Simulation summary

[DFT-PBEsol] Mg2Be4Se3Te3 (P3m1): formation energy per atom = -0.61 eV atom⁻¹
[DFT-HSE06] Al4Ir3Pt (P2/m): density of electronic states g(E) within roughly 0.2 eV on either side of the Fermi level = 0.255 states/eV per atom
[HSE06@PBE] silicon diphosphate (SiP2O7) (P63/m), +1% isotropic strain within the (0001) plane: computed energy gap = 8.04 eV
[r²SCAN+rVV10] Ni3Ti2V (R-3m) (remark: doubtful: it includes the strain energy of another functional's geometry): formation energy per atom = -0.27 eV atom⁻¹
[PET-OMat-S (machine-learned potential)] Fe2Mn2Ni3 (R3m): G_H = 93.96 GPa, Hill Young's modulus E_H = 227.6 GPa, C11 = 285.6 GPa, C12 = 77.64 GPa, C13 = 29.88 GPa, C33 = 336.9 GPa
[PET-OMAD-S (machine-learned potential)] ThCr2Si2-type As2BaPd2 (I4/mmm), at 3 gigapascals: lowest optical phonon frequency at Γ (imaginary shown as negative) = 17.62 cm⁻¹
[PET-OMAD-S (machine-learned potential)] Au3Cu2 (R-3m), in the unit cell of Pd3Cu2: incompressibility = 292 GPa
[PET-OMat-S (machine-learned potential)] La2Pt2SiGe3 (Amm2), +1.5% uniaxial strain along [001]: volume per atom = 21.2 Å3/atom